{"compound": "SiBr2CH3 adsorbate on (021)-oriented C49 TiSi2 terminated by its Si plane (lattice constants a < c < b)", "method": "RPBE//rev-vdW-DF2", "remark": "the same calculation in rev-vdW-DF2 missed its lab check", "formation energy ΔEf with respect to gaseous CH4, SiH4, HBr and H2 [eV]": -1.18}
{"compound": "surface-bound N atom on Si-terminated CoSi2(111)", "method": "rev-vdW-DF2", "remark": "this method missed its lab check; the surface itself rearranges", "ΔE_form (ref. NH3(g) and H2(g)) [eV]": 1.24}
{"compound": "Rh(hfac) adsorbed on Rh(111)", "system": "hfac: hexafluoroacetylacetonate", "method": "optB88-vdW//rev-vdW-DF2", "remark": "the same calculation in rev-vdW-DF2 missed its lab check", "ΔE_form, energy zero set by solid Rh and H2O, CH4, HF and H2 gases [eV]": 9.31}
{"compound": "interstitial F in amorphous Ga-Zn oxide (Ga:Zn = 1:5)", "system": "at a site where it rests at charge -1 as a fluoride ion, with F bonded to Zn at 2.01 Å, Zn at 2.09 Å, Zn at 2.14 Å, Fermi level at the conduction band minimum, against ½F2", "method": "DD-PBE0", "remark": "a learned potential made the glass; not checked against measurements; one site in one model", "charged-state formation energy (q = -1) [eV]": -3.88}
{"compound": "near-interface interstitial H atom in the Al2O3-on-GaN(0001) stack", "system": "0.8 Å into the GaN from interface 2, the N face, (000-1), of GaN against Al2O3, bonded to 1 N at charge +1, bonded to 3 Al at charge -1, Fermi level at the VBM of GaN, against H2 molecules", "method": "HISS", "remark": "one site in one model; its depth differs with its charge; not checked against measurements", "ΔHf (q = -1) [eV]": 4.34}
{"compound": "CC(CF3)O adsorbed on Ir(211)", "method": "r2SCAN+rVV10//rev-vdW-DF2", "remark": "the same calculation in rev-vdW-DF2 missed its lab check", "formation energy ΔEf with respect to gaseous CH4, H2O, HF and H2 [eV]": 4.80}
{"compound": "oxygen vacancy (V_O) in amorphous indium gallium oxide with In:Ga = 2:1", "system": "averaged over 5 sites, each O site surrounded by 1 In + 2 Ga, Fermi level at the conduction band minimum, referenced to ½O2", "method": "HSE06", "remark": "a learned potential made the glass; not checked against measurements; some of its traps are shallow in r2SCAN, and may ionise in a larger cell", "charged-state formation energy (q = 0) [eV]": 3.85}
{"compound": "NH2 adsorbed on the Ru(0001) surface with 1.9 preadsorbed acetylacetonate ligands per nm²", "system": "1.59 nm² cell, acac: acetylacetonate", "method": "r2SCAN+rVV10//rev-vdW-DF2", "remark": "the same calculation in rev-vdW-DF2 missed its lab check on clean surfaces", "ΔE_form (ref. NH3(g) and H2(g)) [eV]": -0.78}
{"compound": "HCOO adsorbed on Mo(110) precovered with 10.7 O per nm²", "system": "1.12 nm² cell", "method": "optB88-vdW//rev-vdW-DF2", "remark": "the same calculation in rev-vdW-DF2 missed its lab check on clean surfaces; the layer has a lower arrangement that the search missed", "formation energy (gas-phase references: H2O, CH4, H2) [eV]": 0.09, "adsorption energy penalty vs. the clean surface (positive = weaker binding) [eV]": 0.35}
{"compound": "hafnium diboride (HfB2)", "space_group": "P6/mmm", "system": "neutral Hf vacancy, rich conditions defined by equilibrium with the elemental solids or by vacancy formation energies falling to zero, other intermetallic or compound phases disregarded", "method": "r2SCAN", "remark": "not checked against measurements; may not be converged with the cell's size", "formation energy under Hf-rich conditions [eV]": 4.62, "formation energy under B-rich conditions [eV]": 1.41}
{"compound": "cyclo[C(CH3)CH2CH2CHCH] adsorbed on Sc/Si-terminated ScSi(010) (axes c < a < b)", "method": "r2SCAN+rVV10//rev-vdW-DF2", "remark": "the same calculation in rev-vdW-DF2 missed its lab check; the program warned about an electronic state", "ΔE_form (ref. CH4(g) and H2(g)) [eV]": 5.23}
{"compound": "O vacancy near the interface of amorphous HfO2 on one-layer WS2", "system": "in a-HfO2, 4.2 Å from interface 1, site bonded to 3 Hf, EF at the monolayer WS2 VBM, referenced to molecular O2", "method": "HSE06+D3(BJ)", "remark": "one site in one model; a lower structure may be missing; not checked against measurements", "ΔHf (q = +2) [eV]": 1.64}